First-principles data

reaction [Hf(C6H4O2)(OH)4]²⁻ + C6H6O2 ⇌ [Hf(C6H4O2)2(OH)2]²⁻ + 2 H2O in aqueous solution, ligand, in any protonation state: catecholate
functional: ωB97M-V/C-PCM//B3LYP-D4 with no outer waters
remark: not checked against measurements, and ωB97M-V/SMD's mean absolute error on binding constants is 9.3 log units
base-10 logarithm of the equilibrium constant at 25 °C: 10.5

adsorbate-free RuAl(110), recoil ejection of Ru from the surface, kick along the outward normal to the Ru atom, which has 4 Ru-Ru and 6 Ru-Al bonds to the surface and is outermost, 1.00 nm² cell at 0 K, one trajectory after a recoil of 7.863 eV
functional: r2SCAN molecular dynamics
backward pull on the Ru atom 14.7 fs into the trajectory: 2.35 eV/Å
backward pull on the Ru atom 27.36 fs into the trajectory: 2.60 eV/Å
backward pull on the Ru atom 44.26 fs into the trajectory: 2.57 eV/Å
backward pull on the Ru atom 63.91 fs into the trajectory: 2.46 eV/Å
backward pull on the Ru atom 83 fs into the trajectory: 2.21 eV/Å
backward pull on the Ru atom 114.17 fs into the trajectory: 1.49 eV/Å

Co substituting for Al at the Σ5 (210)[001] symmetric tilt grain boundary in CsCl-type NiAl, 1.36 solute atoms per nm²
functional: RPBE
remark: not checked against measurements
minimum E_seg with respect to an equivalent bulk NiAl site (negative if bound): -0.39 eV

a-Si:H (10% H, H12Si108 cell), reaction Si-Si + HBr → Si-Br + H-Si of one molecule with one Si-Si bond, selected typical bond: 2.31 Å, target Si coordination: 4 Si, leaving Si coordination: 4 Si, angles to the bond at the leaving atom: 100°, 103°, 109°
functional: r2SCAN+rVV10
remark: this method missed its lab check on reaction energies; a learned potential made the glass; other bonds change too; some cells of the glass have a lower form; the molecule splits at another bond first; the attacked bond doesn't fully break
Gibbs free energy of reaction at 25 °C with each gas at 1 bar: 2.71 eV
Gibbs free energy of reaction at 400 °C with each gas at 1 bar: 3.30 eV
Gibbs free energy of reaction at 900 °C with each gas at 1 bar: 4.04 eV

monoclinic Al7BN8 (space group Cm), substitutional beryllium impurity at the aluminum site, ordered alloy, 4-fold N-coordinated 4b site, mean host bond length 1.90 Å, optimal growth conditions for incorporation on this site, μ(Be) = -1.33 eV and μ(Al) = -2.23 eV with respect to the elements
functional: r2SCAN with HSE06 band edges
remark: the host itself is unstable; the chemical potentials are unsure; not checked against measurements
formation energy in the +3 charge state with the Fermi level at the valence band maximum: -0.98 eV
formation energy in the +2 charge state with the Fermi level at the valence band maximum: -1.05 eV
formation energy in the +1 charge state with the Fermi level at the valence band maximum: -0.23 eV
formation energy in the 0 charge state with the Fermi level at the valence band maximum: 1.87 eV
formation energy in the -1 charge state with the Fermi level at the valence band maximum: 3.35 eV
energy of defect formation with the Fermi level at the gap centre: 0.80 eV

amorphous 3:2:1 indium-gallium-zinc oxide, O atom (of a hydroxyl; neighbours Zn at 2.04 Å (which has 5 O), Zn at 2.15 Å (3 O), In at 2.51 Å (6 O); H at 0.993 Å; 0.99 Å from the defect) at interstitial H (charge -1; as a hydroxyl; nearest metals Zn at 2.2 Å, Zn at 2.4 Å, Zn at 2.5 Å, In at 3.0 Å and In at 3.1 Å)
functional: LAK on r2SCAN geometries
remark: such values missed their lab check; a learned potential made the glass; the structure isn't a minimum in HSE06; it may ionize in a larger cell; metals trap two of the electrons, and in HSE06 such forms are almost never as stable as charge +1
C_Q (e²qQ/h) of ¹⁷O: -4.81 MHz
electric-field-gradient (EFG) asymmetry η: 0.43

hafnon (HfSiO4), substitutional copper impurity at the silicon site
functional: hybrid DFT (HSE06)
dNN(Cu–O) at q = +1: 1.73 Å
distance of the Cu atom from the lattice site, charge +1: 0.20 Å
dNN(Cu–O) at q = 0: 1.76 Å
distance of the Cu atom from the lattice site, charge 0: 0.00 Å
dNN(Cu–O) at q = -1: 1.79 Å
distance of the Cu atom from the lattice site, charge -1: 0.00 Å

slab model of the monoclinic ZrO2 (101) surface (P21/c, free-standing, 8 cation layers), H2O adsorbed on both faces, 3 per 42 Å² on each
functional: one-shot HSE06 on r2SCAN+rVV10 orbitals and geometries
remark: not checked against measurements
energy measured from the monoclinic (P21/c) bulk and a reservoir of free H2O at 0 K: 13.5 meV per cation

aqueous conversion of [Hg(C3H2O4)(OH)(H2O)]⁻ (T-shaped, singlet, ligand bound by 1 carboxyl O) to [Hg(C3H3O4)(OH)2]⁻ (T-shaped, singlet, ligand bound by 1 carboxyl O, protonated at carboxyl O), balanced by liquid water; ligand, in any protonation state: malonate
functional: ωB97M-V/SMD//B3LYP-D4 with no outer waters
remark: not checked against measurements
standard Gibbs energy difference (products − reactants) at 25 °C: 12.1 kJ/mol

gaseous SnF4(OMe2), name: (dimethyl ether)tetrafluorotin
functional: binary-encounter-Bethe (BEB) theory on G0W0 levels//ωB97X-D3(BJ)
remark: not checked against measurements
total electron-impact ionization cross section at 15 eV: 0.242 Å²
total electron-impact ionization cross section at 20 eV: 2.72 Å²
total electron-impact ionization cross section at 30 eV: 7.49 Å²
total electron-impact ionization cross section at 50 eV: 12.4 Å²
total electron-impact ionization cross section at 70 eV: 14.2 Å²
total electron-impact ionization cross section at 100 eV: 14.8 Å²

diffusion of the pair of substitutional Ti and a vacancy on Al sites along the Σ11 (113)[1-10] symmetric tilt grain boundary in L12 Al3Sc
functional: DFT (r2SCAN)
remark: not checked against measurements; not relaxed in its magnetic state
E_seg relative to the same defect in bulk Al3Sc (negative = bound): -0.23 eV

zincblende Al0.67Sc0.33N with 2.08% of the anion sites occupied by P, relaxed lattice parameters and positions (zero stress), one Al32Sc16PN47 SQS, no configurational averaging
functional: r2SCAN+rVV10
remark: not checked against measurements
a-axis lattice constant: 4.552 Å

orthorhombic P (space group Cmce), black phosphorus structure, a < c < b, uniaxial tension along [001], other stresses relaxed
functional: optB88-vdW
tensile stress (true) at 1% extension: 0.48 GPa
tensile stress (true) at 2.5% extension: 1.13 GPa
tensile stress (true) at 5% extension: 2.19 GPa
tensile stress (true) at 7.5% extension: 3.17 GPa
tensile stress (true) at 10% extension: 4.06 GPa
tensile stress (true) at 12.5% extension: 4.81 GPa

RP-phase Sr5Ti4O13 co-doped with 2 La at the Sr site and 2 Al at the Ti site per 2 f.u., lowest-energy arrangement among those sampled, no residual stress, space group P-1, a ≤ b on the ideal RP lattice, single domain, 0 K, constant-strain conditions
functional: r2SCAN+rVV10 with PBEsol's Born charges and ε∞
remark: this method missed its lab check; its symmetry isn't settled
smallest principal value of the zero-frequency dielectric tensor: 28.6
intermediate principal component of the diagonalized static dielectric tensor: 65.0
maximum static dielectric eigenvalue ε_max: 65.1

Si-C bond of SiF3-CH2NH2 cleaved by water in aqueous solution (a cluster model of an as-made or plasma-treated low-k film), associative route in pure H₂O, 3 explicit waters in addition to the reactants
functional: ωB97M-V/SMD//B3LYP-D4
remark: this method missed its lab check
free energy of the product complex with respect to the isolated reactants at 25 °C: -160.4 kJ/mol

cyclo[C(CH2CH3)(SiCl2)CHCHCHCH] adsorbate on Ni/Si-terminated NiSi(010), Miller indices for b < a < c
functional: rev-vdW-DF2
minimum bond length from adsorbed-species silicon to surface nickel: 2.23 Å
minimum bond length from adsorbed-species chlorine to surface nickel: 2.52 Å
minimum bond length from adsorbed-species carbon to surface silicon: 1.94 Å
minimum bond length from adsorbed-species carbon to surface nickel: 2.17 Å
length of the longest C-C bond within the adsorbed species: 1.56 Å
C–Si bond distance in the adsorbate: 1.91 Å

fluorinated monoclinic HfO2(001) surface with 7.6 bridging F atoms per nm², surface Hf atom (bonded to 4 O and 2 F, and to C of the adsorbate; 1.1 Å below the adsorbate-free surface's top heavy atom) beside intact adsorbed CO, θ = 0.95 nm⁻²
functional: r2SCAN ΔSCF on r2SCAN+rVV10 geometries
remark: its lab check passed, but had no case like this; one of several forms of this termination; the surface is metastable, as it has a lower form; less sure for a transition metal in a compound
Hf 4f7/2 core-level shift with respect to the substrate line: 0.16 eV
Hf 4f7/2 initial-state shift vs. the substrate line: -0.15 eV
screening component of the substrate-referenced hafnium 4f7/2 binding-energy shift: 0.31 eV

OsAl (space group Pm-3m), dissolved Y, rich limits set by the pure elements or spontaneous vacancies, ignoring other compounds
functional: RPBE on r2SCAN geometries
remark: the same calculation in r2SCAN missed its lab check; this route is in doubt
activation energy for Os-vacancy-mediated diffusion at equilibrium under Os-rich conditions, referenced to the most stable site: 3.78 eV
equilibrium Ea for Al-vacancy-assisted diffusion from the ground-state site, Os-rich: 5.40 eV
equilibrium Ea for Os-vacancy-assisted diffusion from the ground-state site, Al-rich: 2.96 eV
activation energy for Al-vacancy-mediated diffusion at equilibrium under Al-rich conditions, referenced to the most stable site: 7.48 eV

HCOOH(ads) → COOH(ads) + H(ads) on Ir(211) at a CH2CHCH2 precoverage of 1.8 nm⁻², lateral cell area: 1.09 nm²
functional: r2SCAN+rVV10//rev-vdW-DF2
remark: the same calculation in rev-vdW-DF2 missed its lab check on clean surfaces' barriers; the clean surface's value is doubtful
change in transition-state energy from the clean surface, with both energies relative to the gas: 0.09 eV

TaN (space group P-6m2), free-standing 1.34 nm diameter [0001] nanowire, 38 atoms per repeat, as Ta19N19
functional: DFT (r2SCAN)
remark: this method missed its lab check on elements' work functions; magnetic here, unlike the bulk, perhaps spuriously
electron work function: 4.65 eV

gas-phase dissociation Ti(NMe2)3(O2CH)⁻ → Ti(NMe2)3 + O2CH⁻
functional: ωB97M-V//ωB97X-D3(BJ)
remark: not checked against measurements
dissociation energy at 0 K: 2.39 eV

β-Si3N4(0001) with NH2 and NH coverages of 6.0 and 6.0 nm⁻², band of the antisymmetric N-C stretch of CH3 bonded to N (one mode per cell) at the reacting site after the step N-H* + SiMe2(NMe2)2 → N-SiMe2(NMe2)* + HNMe2, A_cell = 1.5 nm²
functional: DFT-PBEsol
remark: the product may have lower forms
mean length of the bonds involved in the stretch: 1.448 Å

non-crystalline Ga-Zn oxide of metal composition Ga:Zn = 1:5, O atom (bonded to 4 Zn; 2.99 Å from the defect) at interstitial H (charge -1; as H on metal; nearest metals Zn at 1.7 Å, Zn at 2.0 Å, Zn at 2.4 Å, Zn at 2.5 Å and Zn at 2.9 Å)
functional: LAK on r2SCAN geometries
remark: such values missed their lab check; a learned potential made the glass; usually not the lowest form at this charge
C_Q (e²qQ/h) of ¹⁷O: -1.21 MHz

α-quartz SiO2 (space group P3221), S on O's site next to interstitial O, charge -1, spin 1/2, about C1 symmetry, nucleus: Si with 4 O at 1.64 to 1.77 Å and 1 S at 2.09 Å, 2.09 Å from the atom with the most spin
functional: DD-PBE0 on HSE06 geometries
remark: this charge is never the stable one
integrated spin magnetization in the atom's Voronoi volume: -0.006 electrons